* gas-phase reaction NbCl4(SMe) → NbCl4 + SMe: a collision-limit estimate on PBE0-D3(BJ) (remark: not checked against measurements) log10 of an upper bound on the high-pressure rate constant in s⁻¹ (200 °C) -3.1, log10 of an upper bound on the high-pressure rate constant in s⁻¹ (300 °C) 0.7, log10 of an upper bound on the high-pressure rate constant in s⁻¹ (400 °C) 3.3
* gas-phase reaction Co(MeCp)(C4H6) → Co(C4H6) + MeCp, C4H6: butadiene: a collision-limit estimate on ωB97M-V//PBE0-D3(BJ) (remark: not checked against measurements; unsure, as CCSD(T) disagrees; a ground state's spin is unsure) log10 of an upper bound on the high-pressure rate constant in s⁻¹ (200 °C) -19.9, log10 of an upper bound on the high-pressure rate constant in s⁻¹ (300 °C) -12.7, log10 of an upper bound on the high-pressure rate constant in s⁻¹ (400 °C) -7.6
* gas-phase reaction In(NMe2)(OiPr)2 → In(OiPr)2 + NMe2: a collision-limit estimate on PBE0-D3(BJ) (remark: not checked against measurements) log10 of an upper bound on the high-pressure rate constant in s⁻¹ (200 °C) -3.3, log10 of an upper bound on the high-pressure rate constant in s⁻¹ (300 °C) 0.6, log10 of an upper bound on the high-pressure rate constant in s⁻¹ (400 °C) 3.4
* the gas-phase reaction AlMe(NMe2)2 → Al(NMe2)2 + Me: a collision-limit estimate on ωB97M(2)//PBE0-D3(BJ) (remark: not checked against measurements) log10 of an upper bound on the high-pressure rate constant in s⁻¹ (200 °C) -21.4, log10 of an upper bound on the high-pressure rate constant in s⁻¹ (300 °C) -14.5, log10 of an upper bound on the high-pressure rate constant in s⁻¹ (400 °C) -9.7
* gas-phase reaction PdCp(allyl) → PdCp + allyl: a collision-limit estimate on r2SCAN-D4//PBE0-D3(BJ) (remark: not checked against measurements; a structure keeps a stray imaginary mode) log10 of an upper bound on the high-pressure rate constant in s⁻¹ (200 °C) -13.9, log10 of an upper bound on the high-pressure rate constant in s⁻¹ (300 °C) -8.0, log10 of an upper bound on the high-pressure rate constant in s⁻¹ (400 °C) -3.8
* gas-phase reaction Si(SiH3)(NMe2)3 → Si(NMe2)3 + SiH3: a collision-limit estimate on PBE0-D3(BJ) (remark: not checked against measurements) log10 of an upper bound on the high-pressure rate constant in s⁻¹ (200 °C) -15.8, log10 of an upper bound on the high-pressure rate constant in s⁻¹ (300 °C) -9.8, log10 of an upper bound on the high-pressure rate constant in s⁻¹ (400 °C) -5.6
* gas-phase reaction B(nPr)Cl2 → BCl2 + nPr: a collision-limit estimate on ωB97M(2)//PBE0-D3(BJ) (remark: not checked against measurements) log10 of an upper bound on the high-pressure rate constant in s⁻¹ (200 °C) -28.5, log10 of an upper bound on the high-pressure rate constant in s⁻¹ (300 °C) -20.1, log10 of an upper bound on the high-pressure rate constant in s⁻¹ (400 °C) -14.1
* gas-phase reaction InF3(thf) → InF3 + THF, thf: tetrahydrofuran: a collision-limit estimate on CCSD(T)//PBE0-D3(BJ) (remark: not checked against measurements) log10 of an upper bound on the high-pressure rate constant in s⁻¹ (200 °C) 3.3, log10 of an upper bound on the high-pressure rate constant in s⁻¹ (300 °C) 5.8, log10 of an upper bound on the high-pressure rate constant in s⁻¹ (400 °C) 7.5
* the gas-phase reaction AgCl(N2) → AgCl + N2: a collision-limit estimate on CCSD(T)//PBE0-D3(BJ) (remark: not checked against measurements) log10 of an upper bound on the high-pressure rate constant in s⁻¹ (200 °C) 10.9, log10 of an upper bound on the high-pressure rate constant in s⁻¹ (300 °C) 11.9, log10 of an upper bound on the high-pressure rate constant in s⁻¹ (400 °C) 12.6
* gas-phase reaction In(SiCl3)Cl2 → InCl2 + SiCl3: a collision-limit estimate on PBE0-D3(BJ) (remark: not checked against measurements) log10 of an upper bound on the high-pressure rate constant in s⁻¹ (200 °C) -7.1, log10 of an upper bound on the high-pressure rate constant in s⁻¹ (300 °C) -2.5, log10 of an upper bound on the high-pressure rate constant in s⁻¹ (400 °C) 0.7
* gas-phase reaction W(CO)5(NMe3) → W(CO)4(NMe3) + CO: a collision-limit estimate on r2SCAN-D4//PBE0-D3(BJ) (remark: not checked against measurements) log10 of an upper bound on the high-pressure rate constant in s⁻¹ (200 °C) -0.9, log10 of an upper bound on the high-pressure rate constant in s⁻¹ (300 °C) 2.6, log10 of an upper bound on the high-pressure rate constant in s⁻¹ (400 °C) 5.1
* gas-phase reaction Si(tBu)(NMe2)3 → Si(NMe2)3 + tBu: a collision-limit estimate on CCSD(T)//PBE0-D3(BJ) (remark: not checked against measurements) log10 of an upper bound on the high-pressure rate constant in s⁻¹ (200 °C) -15.6, log10 of an upper bound on the high-pressure rate constant in s⁻¹ (300 °C) -9.2, log10 of an upper bound on the high-pressure rate constant in s⁻¹ (400 °C) -4.8
* gas-phase reaction Co(CO)2(NO)(NCMe) → Co(CO)(NO)(NCMe) + CO, NCMe: acetonitrile: a collision-limit estimate on ωB97M-V//PBE0-D3(BJ) (remark: not checked against measurements; the functionals disagree widely; spin-contaminated) log10 of an upper bound on the high-pressure rate constant in s⁻¹ (200 °C) 7.5, log10 of an upper bound on the high-pressure rate constant in s⁻¹ (300 °C) 9.4, log10 of an upper bound on the high-pressure rate constant in s⁻¹ (400 °C) 10.8
* the gas-phase reaction ZnH(OtBu) → ZnH + OtBu: a collision-limit estimate on CCSD(T)//PBE0-D3(BJ) (remark: not checked against measurements) log10 of an upper bound on the high-pressure rate constant in s⁻¹ (200 °C) -26.2, log10 of an upper bound on the high-pressure rate constant in s⁻¹ (300 °C) -18.5, log10 of an upper bound on the high-pressure rate constant in s⁻¹ (400 °C) -13.1
* gas-phase reaction TeHEt → TeH + Et: a collision-limit estimate on ωB97M(2)//PBE0-D3(BJ) (remark: not checked against measurements; spin-orbit coupling is treated only roughly) log10 of an upper bound on the high-pressure rate constant in s⁻¹ (200 °C) -6.3, log10 of an upper bound on the high-pressure rate constant in s⁻¹ (300 °C) -2.1, log10 of an upper bound on the high-pressure rate constant in s⁻¹ (400 °C) 0.8
* gas-phase reaction SnF3(OH) → SnF2(OH) + F: a collision-limit estimate on ωB97M(2)//PBE0-D3(BJ) (remark: not checked against measurements) log10 of an upper bound on the high-pressure rate constant in s⁻¹ (200 °C) -32.7, log10 of an upper bound on the high-pressure rate constant in s⁻¹ (300 °C) -24.0, log10 of an upper bound on the high-pressure rate constant in s⁻¹ (400 °C) -17.8
* gas-phase reaction InCl(NMe2)2 → In(NMe2)2 + Cl: a collision-limit estimate on PBE0-D3(BJ) (remark: not checked against measurements; a structure keeps a stray imaginary mode) log10 of an upper bound on the high-pressure rate constant in s⁻¹ (200 °C) -25.2, log10 of an upper bound on the high-pressure rate constant in s⁻¹ (300 °C) -17.8, log10 of an upper bound on the high-pressure rate constant in s⁻¹ (400 °C) -12.6
* the gas-phase reaction NBr → N + Br: a collision-limit estimate on PBE0-D3(BJ) (remark: not checked against measurements) log10 of an upper bound on the high-pressure rate constant in s⁻¹ (200 °C) -10.5, log10 of an upper bound on the high-pressure rate constant in s⁻¹ (300 °C) -6.1, log10 of an upper bound on the high-pressure rate constant in s⁻¹ (400 °C) -3.0
* the gas-phase reaction AlMe2(NEtMe) → AlMe(NEtMe) + Me: a collision-limit estimate on ωB97M-V//PBE0-D3(BJ) (remark: not checked against measurements) log10 of an upper bound on the high-pressure rate constant in s⁻¹ (200 °C) -21.9, log10 of an upper bound on the high-pressure rate constant in s⁻¹ (300 °C) -14.9, log10 of an upper bound on the high-pressure rate constant in s⁻¹ (400 °C) -10.0
* gas-phase reaction [ZnH(NEt2)]2 → 2 ZnH(NEt2): a collision-limit estimate on PBE0-D3(BJ) (remark: not checked against measurements) log10 of an upper bound on the high-pressure rate constant in s⁻¹ (200 °C) 5.4, log10 of an upper bound on the high-pressure rate constant in s⁻¹ (300 °C) 7.7, log10 of an upper bound on the high-pressure rate constant in s⁻¹ (400 °C) 9.4
* gas-phase reaction SiH3(dmae) → SiH3 + dmae, dmae: 2-dimethylaminoethoxo: a collision-limit estimate on PBE0-D3(BJ) (remark: not checked against measurements) log10 of an upper bound on the high-pressure rate constant in s⁻¹ (200 °C) -27.7, log10 of an upper bound on the high-pressure rate constant in s⁻¹ (300 °C) -19.4, log10 of an upper bound on the high-pressure rate constant in s⁻¹ (400 °C) -13.6
* gas-phase reaction Zr(MeCp)(OH)3 → Zr(MeCp)(OH)2 + OH: a collision-limit estimate on ωB97M-V//PBE0-D3(BJ) (remark: not checked against measurements) log10 of an upper bound on the high-pressure rate constant in s⁻¹ (200 °C) -36.2, log10 of an upper bound on the high-pressure rate constant in s⁻¹ (300 °C) -26.8, log10 of an upper bound on the high-pressure rate constant in s⁻¹ (400 °C) -20.2
* gas-phase reaction AlMe2(SiH3) → AlMe(SiH3) + Me: a collision-limit estimate on ωB97M-V//PBE0-D3(BJ) (remark: not checked against measurements) log10 of an upper bound on the high-pressure rate constant in s⁻¹ (200 °C) -20.3, log10 of an upper bound on the high-pressure rate constant in s⁻¹ (300 °C) -13.6, log10 of an upper bound on the high-pressure rate constant in s⁻¹ (400 °C) -8.9
* gas-phase reaction GaHEt2 → GaEt2 + H: a collision-limit estimate on PBE0-D3(BJ) (remark: not checked against measurements) log10 of an upper bound on the high-pressure rate constant in s⁻¹ (200 °C) -19.1, log10 of an upper bound on the high-pressure rate constant in s⁻¹ (300 °C) -12.9, log10 of an upper bound on the high-pressure rate constant in s⁻¹ (400 °C) -8.6